TlCdInI3Br3 in P1 by GGA-PBEsol -> directional harmonic mean hole mass ⟨1/m_h*⟩⁻¹ 0.917 m0, arithmetic mean of the Voigt and Reuss shear moduli 5.76 GPa, polycrystalline Young's modulus (Hill) 15.47 GPa, highest Gamma-point phonon wavenumber of the calculated cell 163.6 1/cm, ΔE_mix vs. P312 TlCdInBr6 and P312 TlCdInI6 0.287 meV atom⁻¹, isotropic Poisson ratio (VRH) 0.343
MgO6TeTi in P312 by mBEEF -> volume 11.2 Å³ per atom
Pb4SSe2Te in Cm, uniaxial [001] strain of +1% by HSE06 -> theoretical minimum vertical band gap 0.947 eV
Ba3SrHf2S8 in C2 by r²SCAN -> mean distance d_avg of the 4 nearest atoms from the Hf site 2.391 angstrom
Si6CSn3Ge2 in C2 by PET-OMAD-S (machine-learned potential) -> aggregate shear-wave velocity V_S 2.938 km s⁻¹, θ_D from elastic constants 351.6 K
orthorhombic chromium monoboride, shear strain of +1.2% between the [100] and [010] directions by GGA-PBEsol -> average DOS within approximately ±0.2 eV of the Fermi level 0.664 states/eV per atom, average electron speed at the Fermi level 3.431 10⁵ m/s, energy relative to the unstrained structure 0.861 meV atom⁻¹, σ_shear 2.827 GPa
CCdSc3 in Pm-3m by MACE-MPA-0 (machine-learned potential) -> bulk modulus B_0 91 GPa
CGaTa2 in R-3m by r²SCAN -> ρ(300 K) 32.1 micro-ohm cm
MgSe2Zn in P3m1 by HSE06 -> theoretical band gap 2.75 eV
Bi2In4PSb in I-4, +3% isotropic strain within the (001) plane by BLYP -> volume 39.4 Å³ per atom
CsLi2RbTe2 in P4mm, at the lattice parameters of CsKLi2Te2 by HSE06 -> theoretical band gap 3.00 eV
Mg3ZnSn2O8 in R-3m by SevenNet-l3i5 (machine-learned potential) -> min. optical phonon freq. at Γ (imag. as negative) 132.9 1/cm
CdMgPb4S2Se4 in Cm by r²SCAN -> static ε_r 38.1
CdCuOS in P4/nmm by r²SCAN (remark: without LO-TO splitting) -> maximum zone-center phonon frequency (no LO-TO splitting) 594 1/cm
BiRbS2 in R-3m by PET-OMat-S (machine-learned potential) -> formation energy -0.77 eV/atom
Al5As5InSb in Cm by r²SCAN -> mass per unit volume 4.045 g/cm^3, mean nearest-neighbour (NN) spacing 2.498 angstrom, cell length a 7.136 angstrom, lattice parameter b 12.40 angstrom, lattice parameter c 7.320 angstrom, β (conventional cell) 108.9 degrees
Mg2Se4Si in Fd-3m, pressure: 1.5 GPa by PBEsol+U -> min. optical phonon freq. at Γ (imag. as negative) 63.53 1/cm
CsRbH2Br4 in I422 by PET-OMat-S (machine-learned potential) -> min. optical phonon freq. at Γ (imag. as negative) 31.74 1/cm
AuInTe2 in P1, -1.6% isotropic strain within the (001) plane by HSE06 -> theoretical band gap 1.50 eV
AlIn2N3 in P-3m1, +2.4% isotropic strain within the (0001) plane by HSE06 -> theoretical band gap 1.84 eV
Cs2SeF2Br3Cl in Fmm2 by r²SCAN+D3(BJ)-ATM (remark: doubtful) -> directional harmonic mean hole mass ⟨1/m_h*⟩⁻¹ 1.656 m0
Au2CuMg3 in Cmmm by LDA (remark: doubtful: it includes the strain energy of another functional's geometry) -> formation energy -0.46 eV/atom
CsRbGaInO4 in P2/m by r²SCAN -> volume 15.2 Å³ per atom
Al2Cu3O6Sc in P-3m1 by GGA-PBEsol -> formation energy -2.16 eV/atom
In6GaAlP8 in R3m by r²SCAN -> volume 24.4 Å³ per atom
BaY3 in P4/mmm by LAK -> average DOS within approximately ±0.2 eV of the Fermi level 1.854 states/eV per atom, average electron speed at the Fermi level 2.216 10⁵ m/s
Ru4PtAl5 in P4/mmm by PET-OMat-S (machine-learned potential) -> arithmetic mean of the Voigt and Reuss shear moduli 93.26 GPa, polycrystalline Young's modulus (Hill) 241.0 GPa, elastic stiffness c11 281.0 GPa, elastic stiffness c12 157.9 GPa, elastic stiffness c13 137.9 GPa, elastic stiffness c33 307.2 GPa
InVO4 in Cmcm, -0.8% uniaxial strain along [100] by HSE06 -> theoretical band gap 4.73 eV
CaGaSi in Imma by GGA-PBEsol -> formation energy -0.41 eV/atom
Sr3CaBr8 in I4/mmm, +1.5% uniaxial strain along [001] by B1WC -> theoretical minimum vertical band gap 5.143 eV
O6PbSnTi2 in Amm2, +1.2% isotropic strain within the (001) plane by r²SCAN -> energy relative to the unstrained structure 2.000 meV atom⁻¹, mean biaxial stress (tension positive) 1.971 GPa
O6PbSc2Sn in R3 by r²SCAN -> cell length a 5.541 angstrom, lattice parameter c 14.73 angstrom, mass per unit volume 6.510 g/cm^3, mean nearest-neighbour (NN) spacing 2.097 angstrom